Computed values

With PET-OMAD-S+D3(BJ) (machine-learned potential), we obtain for rhombohedral YInAl2O6 (#155) a mean atomic volume of 9.8 Å3/atom.